Computed values

When O on Au(111) is calculated with r2SCAN (our DFT code, free layers: 2, k points: 12, layers: 4, spin orbit: False), the ΔE_ads(O, θ = 1/4 ML) is -0.0635 eV, the work function change at 1/4 ML is 0.62 eV and the perpendicular stretch frequency ν⊥ of O adatoms at 1/4 ML is 380 1/cm.

When oxygen on Mo(110) at +2.2% strain is calculated with r2SCAN (VASP, four layers), the ΔE_ads(O, θ = 1/4 ML) is -4.49 eV, the energy of adsorption of additional oxygen from 1/4 up to 1/2 monolayer coverage is -4.21 eV, the differential adsorption energy of oxygen on going from 1/2 to 1 monolayer is -3.67 eV and the perpendicular stretch frequency ν⊥ of O adatoms at 1/4 ML is 481 1/cm.